Simulation summary

[r2SCAN] GaIn₂Ag₃ (space group Cmcm, orthorhombic): ε1 at 633 nm = -25, imaginary dielectric function ε2(633 nm) = 19
[r2SCAN] Cu₄S₂Cl₅ (space group P1̄, triclinic): incompressibility = 25 GPa
[r²SCAN+rVV10] In₄SrS₇ (space group Pmmn, orthorhombic): number of electrons in occupied 5s states per In atom = 0.9, band center ε_5s − E_VBM of occupied In states = -5.94 eV, number of electrons in occupied 5p states per In atom = 1.5, number of electrons in occupied 3p states per S atom = 4.8, band center ε_3p − E_VBM of occupied S states = -1.96 eV
[r2SCAN] double perovskite TmBa₂SbO₆: Bader volume averaged over Ba sites = 22.4 Å^3, Bader volume averaged over Tm sites = 11.7 Å^3, Bader volume averaged over Sb sites = 8.7 Å^3, Bader volume averaged over O sites = 13.6 Å^3
[r2SCAN] Ca3Ag3Zn8 (space group Immm): perceptual lightness L* = 89, CIELAB a* = -1, yellowness (b*) = 5, chroma (C*ab) = 5
[r2SCAN] GaPt₃Sr₂Si₄ (space group P4̄m2, tetragonal): perceptual lightness L* = 77, CIELAB a* = 1, yellowness (b*) = 3, chroma (C*ab) = 4
[r2SCAN] CoLaCa₂Sr (space group P4/mmm, tetragonal): distance between the nearest lanthanum and cobalt atoms = 2.61 Å, distance between the nearest calcium and cobalt atoms = 2.96 Å, distance between the nearest strontium and calcium atoms = 3.95 Å
[r²SCAN+rVV10] NdNaSe₂ (space group R3̄m, rhombohedral): modulus of elasticity in shear = 26.6 GPa, E = 65.6 GPa, ν = 0.23, mass per unit volume = 5.02 g/cm³, bulk modulus under hydrostatic loading = 39.7 GPa, universal anisotropy index A^U = 0.41